First-principles data

Q: What does r2SCAN+rVV10 give for one Mo atom on free-standing monolayer 1H-MoS2 with two neighbouring S vacancies in the upper face (remark: not checked against measurements; from below, a trap on the path costs more to leave)?
A: The ΔE‡ for downward passage through the sheet, relative to the landing site on the upper face is 2.85 eV and the penetration barrier from below, relative to the landing site is 0.61 eV.

Q: What does CCSD(T)//ωB97X-D3(BJ) give for the fragmentation of gaseous Ir(C$_2$H$_4$) into Ir⁻ and C$_2$H$_4$ upon electron attachment (remark: not checked against measurements)?
A: The thermodynamic threshold energy at 0 K is 0.38 eV.